Computed values

1. SnPb2SiGe4 (Amm2): DFT-r2SCAN near-Fermi-level density of states (DOS, window half-width ≈ 0.4 eV) 0.101 states/eV per atom, highest Gamma-point phonon wavenumber of the calculated cell 337.9 1/cm, SnSi3Ge4–SnPb3Ge4 mixing energy (Amm2 endmembers as reference) 40.05 meV/atom
2. ordered InP0.5As0.25Sb0.25 (Pm, no. 6): DFT-PBE computed E_LUMO − E_HOMO 0.000 eV
3. face-centered cubic Pt (0 0 1) surface, 9.8 Å thick: RPBE (remark: doubtful: it includes the strain energy of another functional's geometry) surface formation energy 1.6 J m-2; vs experimental value: Pt (Fm-3m): mean surface energy 2.28 J/m² (solid at melting point)
4. CuInSeS (Cc), (010) surface, 4.0 Å film: DFT-PBE EA 3.7 eV